hydrogenated a-SiCN containing 39 atom % H (Si36N22C28H54 supercell), reaction Si-CH3 + H2S → Si-SH + CH4 of one molecule with one Si-CH3 bond, at one 1.85 Å bond picked as typical, with the attacked Si bonded to 1 H, 2 N and 1 C, and the leaving C to 3 H and 1 Si at angles of 110°, 111° and 111° to the bond, with the molecule beside it, before it reacts
functional: r2SCAN+rVV10
remark: the glass is a bond-switching model
distance from the attacked Si to the leaving C: 1.85 Å
distance from the attacked Si to the molecule's S: 4.38 Å
distance from the molecule's S to the transferred H: 1.35 Å
distance from the leaving C to the transferred H: 3.38 Å

hydrogenated amorphous silicon carbide (SiC:H) with 42% H (modelled as Si40C44H60), reaction Si-CH3 + H2O → Si-OH + CH4 of one molecule with one Si-CH3 bond, at one 1.88 Å bond picked as typical, with the attacked Si bonded to 4 C, and the leaving C to 3 H and 1 Si at angles of 106°, 108° and 120° to the bond, with the molecule beside it, before it reacts
functional: r2SCAN+rVV10
remark: the glass is a bond-switching model
distance from the attacked Si to the leaving C: 1.89 Å
distance from the attacked Si to the molecule's O: 3.74 Å
distance from the molecule's O to the transferred H: 0.97 Å
distance from the leaving C to the transferred H: 2.80 Å

amorphous SiBCN with 8 at.% H (Si28B24N54C8H10 model), reaction Si-C + H2 → Si-H + H-C of one molecule with one Si-C bond, at one 1.77 Å bond picked for a low transition state and for a low product, with the attacked Si bonded to 2 N and 1 C, and the leaving C to 1 B and 2 Si at angles of 110° and 117° to the bond, with the molecule beside it, before it reacts
functional: r2SCAN+rVV10
remark: the glass is a bond-switching model
distance from the attacked Si to the leaving C: 1.77 Å
distance from the attacked Si to the molecule's attacking H: 3.43 Å
distance from the molecule's attacking H to the transferred H: 0.75 Å
distance from the leaving C to the transferred H: 4.01 Å